First-principles data

[HISS] Nb2TaCN2 [P3m1, trigonal], substitutional boron impurity at the carbon site (site 1 of 2), substituted fraction x = 1/8: density of states within about 0.4 eV of the Fermi level = 0.231 states/eV per atom
[r2SCAN] Ru8CoRhNi6 [Cm]: density of states within about 0.4 eV of the Fermi level = 1.238 states/eV per atom, spin polarisation near the Fermi level = 3.90 %, largest spin moment on one atom = 1.823 μB, energy of mixing from Ru4RhNi3 and Ru4CoNi3 in the Imm2 structure = -0.193 meV/atom
[PBEsol] In7Au2Ba3 [R-3m, rhombohedral], substitutional gallium impurity at the gold site, 25% Ga-doped: density of states within about 0.4 eV of the Fermi level = 0.458 states/eV per atom
[PBEsol] TlPd2Ni [P4/mmm, tetragonal]: density of states within about 0.4 eV of the Fermi level = 1.082 states/eV per atom, spin polarisation near the Fermi level = -31.32 %, largest spin moment on one atom = 0.418 μB
[TASK] TiHf4NbC6 [P3m1], neutral C vacancy (site 4 of 6), 48-atom cell: density of states within about 0.4 eV of the Fermi level = 0.183 states/eV per atom
[LDA] Sn2Ag3Ni3 [Pmm2, orthorhombic]: density of states within about 0.4 eV of the Fermi level = 0.617 states/eV per atom
[PBEsol] BiHf2Sc2As [Imma, orthorhombic]: density of states within about 0.4 eV of the Fermi level = 0.795 states/eV per atom, energy of mixing from ScHfBi and ScHfAs in the P4/nmm structure = 45.73 meV/atom
[vdW-DF] Zn7IrSr2 [P-4m2, tetragonal], neutral zinc vacancy (site 3 of 5), 30-atom simulation cell: density of states within about 0.4 eV of the Fermi level = 0.484 states/eV per atom